trigonal Al3Pt2 (P-3m1), unsupported Ø 0.76 nm nanowire with [2-1-10] axial orientation, made, 12 atoms/cell, cell formula Al7Pt5
functional: DFT-r2SCAN
remark: not checked against measurements
formation energy per atom relative to the bulk compound at 0 K (chemical potential of excess atoms taken from platinum metal): 1.040 eV per atom
nominal-area surface energy γ (0 K, excess atoms at the chemical potential of bulk Pt metal): 1.99 J m-2

trigonal Al3Pd2 (P-3m1), unsupported Ø 0.76 nm nanowire with [2-1-10] axial orientation, made, 12 atoms/cell, cell formula Al7Pd5
functional: PBEsol on rescaled r²SCAN geometries
remark: not checked against measurements; partly reconstructed from the ideal cut
formation energy per atom relative to the bulk compound at 0 K (chemical potential of excess atoms taken from palladium metal): 0.969 eV per atom
nominal-area surface energy γ (0 K, excess atoms at the chemical potential of bulk Pd metal): 1.86 J m-2